Calculated properties

tetragonal AuH3K in P4/mbm, tetragonal; r2SCAN+rVV10; heat of formation -0.2 eV atom⁻¹
orthorhombic BNV3 in Pnma, orthorhombic; DFT-r2SCAN; heat of formation -0.8 eV atom⁻¹
orthorhombic AgAs2S2Se4TlZn2 in I222, orthorhombic; DFT-r2SCAN; heat of formation -0.5 eV atom⁻¹
monoclinic KRuTa2Te3 in P21/m, monoclinic; vdW-DF3-opt2; heat of formation -0.5 eV atom⁻¹
NaAlTe2 in I-42d; r2SCAN+rVV10; heat of formation -0.8 eV atom⁻¹
trigonal C6Ca2Zn in P-3m1, trigonal; r2SCAN+rVV10; heat of formation -0.1 eV atom⁻¹
hexagonal Si2W in P63/mmc, hexagonal; HSE06+D3; heat of formation 0.0 eV atom⁻¹ [measured: Si2W (MoSi2-type, C11b, I4/mmm): formation enthalpy -92 kJ/mol, or -0.318 eV/atom (298 K)]
rhombohedral Fe4Si2TiV in R-3m, rhombohedral, spin-restricted; DFT-r2SCAN; heat of formation -0.4 eV atom⁻¹